Simulation summary

TlScMo2O8 in P-3m1, (0001) surface, ending in half a plane of Tl over O, from the bulk band edges
functional: hybrid DFT (HSE06)
VBM depth below vacuum: 7.99 eV

Ga2SnO4(010) surface in Ama2, terminated by half a layer of O over Sn, from the bulk band edges
functional: DFT (r2SCAN)
VBM depth below vacuum: 7.12 eV

Cu2GaAlSe2S2(001) surface in C2, terminated by CuGaSe2 over CuAlS2, from the bulk band edges
functional: hybrid DFT (HSE06)
VBM depth below vacuum: 5.95 eV

hexagonal InGaO3(0001) surface in P63/mmc, terminated by half a layer of GaO over O, from the bulk band edges
functional: hybrid DFT (HSE06)
VBM depth below vacuum: 8.00 eV

C22H18CuLu2N2O18(001) surface in P-1, terminated by H (out of HO) over O (out of HO) and CO, from the bulk band edges
functional: hybrid DFT (HSE06)
VBM depth below vacuum: 7.66 eV

YNMO(010) surface in P21/c, terminated by O over O and Y, from the bulk band edges
functional: hybrid DFT (HSE06)
VBM depth below vacuum: 6.88 eV

zirconium monosulfide(001) surface in I41md, terminated by S over Zr, from the bulk band edges
functional: hybrid DFT (HSE06)
VBM depth below vacuum: 4.39 eV

ordered Sr0.5Ca1.5Sn(010) surface in Pmc21, terminated by Ca over Sn, from the bulk band edges
functional: hybrid DFT (HSE06)
VBM depth below vacuum: 2.94 eV

Sr2Sn(001) surface in Pnma, terminated by Sr over Sn, from the bulk band edges
functional: DFT (r2SCAN)
VBM depth below vacuum: 2.54 eV

BaTa2V2O11 in R-3m, (0001) surface, ending in half a plane of Ba over O, from the bulk band edges
functional: hybrid DFT (HSE06)
VBM depth below vacuum: 6.33 eV

K2Be(SeO4)2·2H2O(011) surface in P21/c, terminated by OH over O, from the bulk band edges
functional: hybrid DFT (HSE06)
VBM depth below vacuum: 8.21 eV

KCdZn2(BO3)2F(0001) surface in P-31c, terminated by KF over Zn, from the bulk band edges
functional: DFT (r2SCAN)
VBM depth below vacuum: 5.00 eV